Computed values

Compound & System & Theory & Remark & Result \\
\hline
amorphous InGaZnO4 (cooled at 3 K/ps) & In atom (with a share of the trapped electrons; neighbours O at 2.13, 2.16, 2.20 and 2.32 Å; nearest metal Ga at 3.11 Å; 1.41 Å from the defect) at an O vacancy (charge 0; the missing O was bonded to 3 In and 1 Zn; nearest metals In at 1.4 Å, In at 2.0 Å, In at 2.7 Å, Zn at 2.7 Å and Ga at 3.1 Å) & LAK on r²SCAN geometries & such values missed their lab check, which had only other elements; a learned potential made the glass; it may ionize in a larger cell & ¹¹⁵In NQCC (C_Q) 176 MHz; quadrupolar asymmetry 0.66 \\
silanol-terminated SiO₂ (α-cristobalite, (101) face) with 4.9 single ≡Si–OH sites per nm² & Cl atom (bonded to Al) of intact adsorbed AlCl3, coverage 0.61 per nm² & PBEsol ΔSCF on r²SCAN+rVV10 geometries & not checked against measurements & EB(Cl 2p3/2) − EB(Cl 2p3/2, Cl bonded to Al in AlCl₃ gas) -1.68 eV \\